Q: What does DFT-r2SCAN give for Sr2Rh3Ge5 [Ibam]?
A: The energy width ΔE of the hyperbolic window is 0.00 eV and the average interband contribution to Im(ε) in the 800–2500 nm range is 36.

Task: estimate the DFT-r2SCAN result for SrCa2Ir [Cmcm].
Answer: energy width ΔE of the hyperbolic window 0.00 eV and average interband contribution to Im(ε) in the 800–2500 nm range 22

Task: estimate the DFT-r2SCAN result for orthorhombic GaAl2 [Fddd, #70].
Answer: energy width ΔE of the hyperbolic window 0.00 eV and average interband contribution to Im(ε) in the 800–2500 nm range 87

Task: estimate the DFT-r2SCAN result for Ca2Pt2Sn [Immm].
Answer: energy width ΔE of the hyperbolic window 0.10 eV and average interband contribution to Im(ε) in the 800–2500 nm range 23

Task: estimate the DFT-r2SCAN result for orthorhombic ZrTaNb14 [Cmmm, #65].
Answer: energy width ΔE of the hyperbolic window 0.00 eV and average interband contribution to Im(ε) in the 800–2500 nm range 26

Q: What does DFT-r2SCAN give for CaCu5-type ThCo5?
A: The energy width ΔE of the hyperbolic window is 0.00 eV and the average interband contribution to Im(ε) in the 800–2500 nm range is 54.

Q: What does DFT-r2SCAN give for tetragonal Sr2CaAu4Zn3 [P-4m2, #115]?
A: The energy width ΔE of the hyperbolic window is 0.00 eV and the average interband contribution to Im(ε) in the 800–2500 nm range is 43.

Task: estimate the DFT-r2SCAN result for Cu6AuSn [P-6m2].
Answer: energy width ΔE of the hyperbolic window 0.00 eV and average interband contribution to Im(ε) in the 800–2500 nm range 55

Task: estimate the DFT-r2SCAN result for tetragonal Ba2ZnIn [P4/mmm, #123].
Answer: energy width ΔE of the hyperbolic window 0.00 eV and average interband contribution to Im(ε) in the 800–2500 nm range 32

Task: estimate the DFT-r2SCAN result for orthorhombic La2Pd2In [Immm, #71].
Answer: energy width ΔE of the hyperbolic window 0.00 eV and average interband contribution to Im(ε) in the 800–2500 nm range 35

Q: What does DFT-r2SCAN give for orthorhombic Mg6ZnGa [Amm2, #38]?
A: The energy width ΔE of the hyperbolic window is 0.00 eV and the average interband contribution to Im(ε) in the 800–2500 nm range is 85.

Task: estimate the DFT-r2SCAN result for monoclinic Ca2Pd2Ag [C2/c, #15].
Answer: energy width ΔE of the hyperbolic window 0.00 eV and average interband contribution to Im(ε) in the 800–2500 nm range 29